First-principles data

Sr₆Ca₂N₄Se (R3m, #160) | r²SCAN+D3(BJ)-ATM | formation energy per atom -1.0 eV atom⁻¹
orthorhombic BaGeO₃ | MACE-MPA-0 (machine-learned potential) | formation energy per atom -2.4 eV atom⁻¹
Li₂PbF₆ (P3̄1m, #162) | RS-DDH | theoretical minimum vertical band gap 7.367 eV
Pt3Pd (I4/mmm) | r2SCAN | a-axis length 3.938 Å | c-axis length 7.819 Å | calculated density 18.94 g/cm³ | ⟨dNN⟩ 2.775 Å | shortest Pd nearest-neighbour distance 2.775 Å | maximum distance from Pd to its first-shell neighbors 2.785 Å
InGaZnO4 (R3m) | r2SCAN | lowest zone-center optical phonon frequency (negative if imaginary) 90.06 cm-1 | directionally averaged lattice thermal conductivity κL at room temperature 22.41 W/m-K | κph(300 K) perpendicular to the c axis 25.00 W/m-K | lattice thermal conductivity parallel to c (300 K) 17.23 W/m-K | average lattice thermal conductivity of the isotopically pure crystal at room temperature 22.89 W/m-K
GdLaON (P2/m, #10) | r2SCAN (remark: doubtful: the cell and its end members may not have kept one structure) | excess enthalpy over a mechanical mixture of R3̄m GdLaO₂ and R3̄m GdLaN₂ -54.43 meV per atom
CuBC₄N₄ (P4̄3m, #215), ε_biax = -2.4% in the (001) plane, all other strains zero | evGW@r²SCAN | theoretical minimum vertical band gap 6.502 eV
TiIn (P4/mmm) | PBEsol | lowest zone-center optical phonon frequency (negative if imaginary) 171.8 cm-1
TiSnPtSe₆ (P3m1, #156), +2.4% equibiaxial strain in (0001) | HSE06+D3(BJ) | theoretical energy band gap 0.0 eV
Sn5Pb3Si2 (Cm), on the lattice of Sn5Ge3Si2 | LDA | DOS within ~0.2 eV of EF 0.042 states/eV per atom
HgBeZn₂S₂Se₂ (P2, #3) | MACE-MPA-0 (machine-learned potential) | volume per atom 22 Å^3/atom
MgCd2SeTe2 (P3m1) | PET-OMAD-S (machine-learned potential) (remark: without LO-TO splitting) | top zone-centre optical mode 245 cm-1
Ru₃RhAu₄ (C222, #21) | PET-OMat-S (machine-learned potential) | bulk modulus B0 197 GPa
MgCd₇SSe₇ (P3m1, #156), -1.5% equibiaxial strain in (0001) | HSE06 | theoretical energy band gap 1.6 eV
Zn₄STe₃ (Cm, #8) | r²SCAN+SOC | direction-averaged hole mass mh (harmonic mean) 0.222 m0
Rb₂InGaH₄ (Amm2, #38) | PBEsol | bulk modulus B0 18 GPa